Compound; System; Method; Remark; C_Q (e²qQ/h) of ⁷¹Ga [MHz]
In-Ga-Zn oxide (amorphous, 1:4:1 metal atomic ratio); Ga atom (bonded to 4 O at 1.81 to 1.86 Å), non-defective cell, melt-quench realization 4; r2SCAN with semicore states; "such values missed their lab check; a learned potential made the glass"; -16.6
indium gallium oxide (amorphous, 1 In per 5 Ga); "Ga atom (bonded to 5 O; 3.46 Å from the defect) at an O vacancy (charge 0; the missing O was bonded to 3 Ga; nearest metals Ga at 1.7 Å, Ga at 2.2 Å, Ga at 2.2 Å, Ga at 3.4 Å and Ga at 3.5 Å)"; LAK on r2SCAN geometries; "such values missed their lab check; a learned potential made the glass; includes a lasting rearrangement of the glass"; 13.5
amorphous Ga-Zn oxide (Ga:Zn = 5:1); Ga atom (bonded to 4 O at 1.79 to 1.89 Å) (the lower in coupling of 2 such), defect-free, quenched sample 3; r2SCAN with semicore states; "such values missed their lab check; a learned potential made the glass"; -27.6
Ga2O3 in the amorphous state; "Ga atom (bonded to 4 O; 3.93 Å from the defect) at an O vacancy (charge 0; the missing O was bonded to 3 Ga; nearest metals Ga at 1.4 Å, Ga at 1.6 Å, Ga at 2.3 Å, Ga at 3.1 Å and Ga at 3.6 Å)"; HSE06 on r2SCAN geometries; "such values missed their lab check; a learned potential made the glass; the sign means little, as η is near 1"; -26.3